Simulation summary

compound  system  method  remark  result
substrate-free ZrO$_2$ film 5 cation layers thick, cut parallel to the (101) plane of the tetragonal P42/nmc crystal  orientation given for a 3.6 × 3.6 × 5.2 Å bulk cell, excess oxygen bound as peroxide, 1 O per 45 Å² cell on each surface  r2SCAN+rVV10  not checked against measurements  spacing between cation layers 1 and 2 (counted from the surface, mean of both faces) 2.904 Å; spacing between cation layers 2 and 3 (counted from the surface, mean of both faces) 2.952 Å
free-standing Hf$_{0.5}$Zr$_{0.5}$O$_2$ slab (parent phase: polar orthorhombic Pca21, orientation: (001), cation layers: 6)  polar axis c, Hf and Zr in alternate planes, with 2 × (O added as a peroxide) on each face per 26 Å² cell, faces named by its polarization as cut  r2SCAN+rVV10  not checked against measurements; the film left that phase as it relaxed, and what it became depends on the search  spacing between cation layers 1 and 2 (counted from the polarization's positive face) 2.619 Å; spacing between cation layers 2 and 3 (counted from the polarization's positive face) 2.642 Å; spacing between cation layers 3 and 4 (counted from the polarization's positive face) 2.638 Å; spacing between cation layers 4 and 5 (counted from the polarization's positive face) 2.642 Å; spacing between cation layers 5 and 6 (counted from the polarization's positive face) 2.628 Å
a free-standing (100) film of 6 cation layers cut from monoclinic (P21/c) HfO2  with 1 × (O replaced by NH) on each face per 27 Å² cell  r2SCAN+rVV10  not checked against measurements  spacing between cation layers 1 and 2 (counted from the surface, mean of both faces) 2.118 Å; spacing between cation layers 2 and 3 (counted from the surface, mean of both faces) 2.771 Å; spacing between cation layers 3 and 4 (counted from the surface, mean of both faces) 2.234 Å